Task: estimate the r²SCAN result for ordered Hf0.5Ti3.5CN [Pmm2, no. 25].
Answer: unit-cell edge length a 3.108 angstrom, b-axis length 7.033 angstrom and length of lattice vector c 7.182 angstrom

Task: estimate the r²SCAN result for Pt4NiAg [P4/mmm, no. 123].
Answer: average volume per atom 15 Å^3/atom

Task: estimate the r2SCAN+SOC result for MoIr8 [I4/mmm, no. 139] (remark: doubtful: it includes the strain energy of another functional's geometry).
Answer: formation energy -0.2 eV atom⁻¹

Task: estimate the r²SCAN result for ordered In0.8Al0.2As [I-4, no. 82].
Answer: formation energy -0.4 eV atom⁻¹

Task: estimate the r²SCAN result for Ba3LaRu2O9 [P63/mmc].
Answer: calculated max. energy gap near E_F 0.541 eV and calculated gap between the highest occupied and lowest unoccupied levels 0.541 eV

Task: estimate the PBEsol+DMFT result for Co3Pd2Ni5 [Cm].
Answer: largest screened d-shell local moment in the paramagnetic phase 1.410 μB and largest instantaneous d-shell magnetic moment 1.820 μB

Task: estimate the HSE06 result for La2Cr2C3 [C2/m, no. 12].
Answer: DOS within ~0.4 eV of E_F 0.452 states/eV per atom

Task: estimate the r²SCAN result for In substituting for Zn (site 3 of 3) in MgCu4Zn3 [P4/mmm] (1 in 12).
Answer: unit-cell edge length a 4.176 angstrom, length of lattice vector c 6.089 angstrom, average bond length at the dopant site (8 nearest neighbors) 2.637 angstrom and change in average atomic volume 1.987 %

Task: estimate the HSE06 result for the (11-20) face of La2PdNiSb2 [P-6m2, no. 187] (4.5-Å-thick slab).
Answer: ionization energy 4.3 eV

Task: estimate the HSE06+D3(BJ) result for a 2D sheet of ordered BiOBr0.5I0.5 [P4mm, no. 99] (2L) (remark: doubtful).
Answer: EA 4.9 eV

Q: What does TASK give for a 2D sheet of Ga6Te5Se [Cm, no. 8] (2L) (remark: doubtful)?
A: The EA is 3.0 eV.

Q: What does HSE06 give for a La dopant on a Ba site in C14 Laves phase BaMg2 (substitution level 1/12)?
A: The DOS within ~0.4 eV of E_F is 0.684 states/eV per atom.

Q: What does SevenNet-l3i5 (machine-learned potential) give for Pb3CdSeTe3 [Cm]?
A: The formation energy is -0.4 eV atom⁻¹.

Q: What does r²SCAN give for the (110) face of TaPt [P4/nmm, no. 129] (7.1-Å-thick slab)?
A: The work function Φ is 4.7 eV.

Q: What does HSE06 give for Y6Au5Sn [Cmmm, no. 65]?
A: The calculated bandgap is 0.0 eV.

Q: What does r²SCAN give for a Hg dopant on a Zn site in Ti3WZn2 [P4/mmm, no. 123] (substitution level 1/8)?
A: The unit-cell edge length a is 3.196 angstrom, the length of lattice vector c is 9.335 angstrom, the average bond length at the dopant site (14 nearest neighbors) is 2.983 angstrom and the change in average atomic volume is 1.726 %.